DFT results

tetragonal MoFeIr6 in P4/mmm, #123 was studied in r2SCAN meta-GGA (remark: not the ground state), where its density of states within about 0.4 eV of the Fermi level equals 0.688 states/eV per atom, its spin polarisation near the Fermi level equals 14.76 % and its largest spin moment on one atom equals 3.390 μB.
Within r2SCAN meta-GGA, Pb2CdSnTe4 in P4mm is found to have a lattice constant a of 4.534 Å, a lattice constant c of 12.71 Å, a density of 7.348 g/cm³, a mean distance to the nearest neighbour of 3.084 Å and a shortest distance between two atoms of 2.989 Å.
Within MS-B86bl, the (100) surface of tetragonal In4PAs2Sb in I-42m, #121 (6.1 Å film) (remark: doubtful: it includes the strain energy of another functional's geometry) is found to have a surface energy of 0.5 J/m2.
A slab model of the (101) surface of TaIr (about 11 Å thick ({210} on the underlying cubic axes), with Co for the outermost Ir) was studied in HSE06 hybrid DFT, where its work function equals 4.6 eV.
cubic Pt3In8Ga in Pm-3m, #221 was studied in DFT-LDA, where its density of states within about 0.4 eV of the Fermi level equals 0.345 states/eV per atom.
Within DFT (PBEsol), the (100) surface of Sc5Al3 in I4/mmm (4.3 Å film) is found to have a surface energy of 1.3 J/m2.
Within HSE06 hybrid DFT, the (11-20) surface of rhombohedral Pb4SSe2Te in R3m, #160 (6.5 Å film) is found to have an electron affinity of 3.8 eV.
Within HSE06 hybrid DFT, a titanium dopant on a mercury site in orthorhombic Cu2HgSiS4 in Pmn21, #31 (1 in 4) (remark: doubtful) is found to have a calculated widest gap near the Fermi level of 1.197 eV.
PbAl2S4 in P4/nbm was studied in HSE06 hybrid DFT, where its volume equals 23 Å³/atom.
Within vdW-DF-C09, orthorhombic Y4Au3Al in Pmm2, #25 is found to have a density of states within about 0.4 eV of the Fermi level of 0.875 states/eV per atom.
Within r2SCAN meta-GGA, neutral copper at an interstitial site in trigonal HfSn2Pt2S10 in P3m1, #156 (45-atom cell, from the pure elements) (remark: doubtful: it includes the strain energy of another functional's geometry) is found to have a formation energy of 0.6 eV.
When Bi2CuO4 (P4/ncc) is measured, the ordered moment is 0.63 μB (for Cu, very low temperature). Bi2CuO4 in P4/ncc was studied in DFT (PBEsol) (remark: not the ground state; doubtful: the moment doesn't fit the electron count, so bands are partly filled on this k-mesh), where its density of states within about 0.4 eV of the Fermi level equals 0.167 states/eV per atom, its spin polarisation near the Fermi level equals 46.63 % and its largest spin moment on one atom equals 0.530 μB.
monoclinic In3Au2SbP4 in Cm, #8 was studied in MACE-MPA-0 (machine-learned potential), where its shear modulus (Hill average) equals 19.38 GPa, its Young's modulus (Hill average) equals 52.76 GPa, its highest zone-centre vibration of the computed cell equals 225.3 cm⁻¹, its Poisson's ratio (Hill average) equals 0.361, its longitudinal speed of sound in a polycrystal equals 3.391 km/s and its transverse speed of sound in a polycrystal equals 1.582 km/s.
Within DFT-LDA, an isolated sheet of monoclinic Hf2S3Se in Pm, #6 (1 layer) (remark: doubtful) is found to have an electron effective mass of 0.38 m_e.
The (110) surface of cubic AuCuSi in F-43m, #216 (6.1 Å film) was studied in DFT-LDA (remark: doubtful: it includes the strain energy of another functional's geometry), where its surface energy equals 1.2 J/m2.
Ta substituting for Mo (site 1 of 2) in Nb4WMo3 in P4/mmm (1 in 12) was studied in HSE06 hybrid DFT, where its density of states within about 0.4 eV of the Fermi level equals 0.633 states/eV per atom.